First-principles data

r²SCAN+rVV10 gives a (110) slab of MnCo5Ga4 (P4/mmm, #123) (film thickness 8.0 Å) (remark: doubtful) a DOS near EF (about ±0.2 eV) of 0.495 states/eV per atom, a spin polarisation in the vicinity of the Fermi level of -6.52 % and a maximum spin magnetic moment on a single atom of 3.677 Bohr magnetons.

MVS gives a (110) slab of RuSn4 (Ccce, #68) (film thickness 10.9 Å) a DOS near EF (about ±0.2 eV) of 0.453 states/eV per atom.

HSE06 hybrid DFT predicts that a (010) slab of Pt5NiGe3 (Amm2, #38) (film thickness 11.5 Å) has a DOS near EF (about ±0.2 eV) of 0.220 states/eV per atom.

HSE06 hybrid DFT gives a (010) slab of Sc2Pt4AlGe (Amm2, #38) (film thickness 3.5 Å) (remark: doubtful) a DOS near EF (about ±0.2 eV) of 0.394 states/eV per atom.

r2SCAN meta-GGA predicts that a (110) slab of ZrRuSb (F-43m, #216) (film thickness 11.1 Å) has a DOS near EF (about ±0.2 eV) of 0.888 states/eV per atom.

MS-PBEl gives the (11-20) surface of Pt2Ga2Al (P-3m1) (12.7 Å film) a DOS near EF (about ±0.2 eV) of 0.298 states/eV per atom.

r2SCAN meta-GGA gives a (10-11) slab of Zr6Mn7 (R-3m, #166) (film thickness 12.5 Å) a DOS near EF (about ±0.2 eV) of 1.122 states/eV per atom.

DFT (PBEsol) gives the (100) surface of VNi2Ga (I4/mmm) (5.9 Å film) a DOS near EF (about ±0.2 eV) of 1.037 states/eV per atom.

r2SCAN meta-GGA gives a (110) slab of TaPd2Zn (P4/mmm, #123) (film thickness 8.0 Å) a DOS near EF (about ±0.2 eV) of 0.624 states/eV per atom.

HSE06 hybrid DFT gives a (100) slab of SrAuP (Immm, #71) (film thickness 6.4 Å) a DOS near EF (about ±0.2 eV) of 0.250 states/eV per atom.

r2SCAN meta-GGA gives Y2InP (R-3m) a DOS near EF (about ±0.2 eV) of 0.426 states/eV per atom and an average Fermi velocity of 5.610 10⁵ m/s.

HISS predicts that L12 TaRh3 (Pm-3m, #221) has a DOS near EF (about ±0.2 eV) of 0.303 states/eV per atom and an average Fermi velocity of 7.304 10⁵ m/s.